Computed values

r²SCAN gives migration of the cadmium interstitial in titanium monosilicide (space group Pnma, #62) (axes b < c < a) a μ(Cd) at the transition state of 0 μB, a V$_{rel}$ (saddle point) of 32.1 Å3, a d$_{min}$(Cd-Si) at the TS of 2.48 angstrom and a d$_{min}$(Cd-Ti) at the TS of 2.63 angstrom. r²SCAN predicts that cadmium diffusion via vacancies in hafnium metal (space group P6$_{3}$/mmc, #194) (on the Hf sublattice, in a pair with one Hf vacancy) has a μ(Cd) at the transition state of 0 μB, a V$_{rel}$ (saddle point) of -7.4 Å3 and a d$_{min}$(Cd-Hf) at the TS of 2.89 angstrom. r²SCAN gives migration of the cadmium interstitial in Ti$_{2}$AlN (space group P6$_{3}$/mmc, #194) a m_Cd, lowest-energy state of 0 μB, a relaxation volume in the lowest-energy state of 17.2 Å3, a shortest Cd-Ti distance in the lowest-energy state of 2.84 angstrom and a shortest Cd-Al distance in the lowest-energy state of 2.93 angstrom.